DFT results

## hydroxylated (0001) surface of wurtzite ZnO with 5.6 bridging OH groups per nm², surface Zn atom (bonded to 3 O, and to O of the adsorbate; 1.4 Å below the adsorbate-free surface's top heavy atom) beside intact adsorbed iPrOH, coverage 0.92 per nm²
r²SCAN on r²SCAN+rVV10 geometries results
remark: the slab has an unscreened polarization field; at best metastable, as a reacted form is lower; a bond of the surface opens
ground-state Bader charge of Zn: 1.28 e
Q_Bader of Zn (final state, incl. core-hole charge): 1.88 e